DFT results

With r2SCAN, we obtain for BaSr8In2 (C2/m) a DOS(EF) of 0.71 per eV per atom.

Calculations on Ge₁₁Si₁₈P₃ (#1) with r2SCAN yield a DOS(EF) of 0.21 per eV per atom.

With r2SCAN, we obtain for the Ca-Pt-Zn compound CaPt₂Zn₉ (#141) a DOS(EF) of 0.49 per eV per atom.

Calculations on the Sc-Ga compound Sc₅Ga₃ (#12) with r2SCAN yield a DOS(EF) of 0.80 per eV per atom.

With r2SCAN, we obtain for the Ca-Mg-Ag compound Ca₃MgAg (#11) a DOS(EF) of 0.73 per eV per atom.

Calculations on CaMg2Ga (P4/nmm) with r2SCAN yield a DOS(EF) of 0.40 per eV per atom.

With r2SCAN, we obtain for PuGe2 (I41/amd) a DOS(EF) of 0.62 per eV per atom.

Calculations on TaWB₃ (tantalum tungsten boride) (#63) with r2SCAN yield a DOS(EF) of 0.27 per eV per atom.

With r2SCAN, we obtain for the Hf-W-Zn compound HfWZn₄ (#216) a DOS(EF) of 0.43 per eV per atom.

Calculations on the Fe-Ni-Rh compound FeNiRh₂ (#139) with r2SCAN yield a DOS(EF) of 0.62 per eV per atom.

With r2SCAN, we obtain for Y4IrAg (F-43m) a DOS(EF) of 0.96 per eV per atom.

With r2SCAN, we obtain for ScRhB₄ (scandium rhodium boride) (#65) a DOS(EF) of 0.19 per eV per atom.